- CoMnO<sub>3</sub> in R-3, start: r²SCAN: spin-polarised G0W0@r²SCAN energy separation from the CBM up to the lowest empty d state in one-shot GW on r2SCAN 0.00 eV
- CrRh in P4/mmm: DFT-PBE total magnetic moment per atom 0.00 μB per atom
- BaSnTe<sub>4</sub>Tl<sub>4</sub> in P2/m: r²SCAN+rVV10 average volume per atom 35.7 Å^3/atom
- NaCuF4 in P21/c: DFT-r2SCAN average volume per atom 12.1 Å^3/atom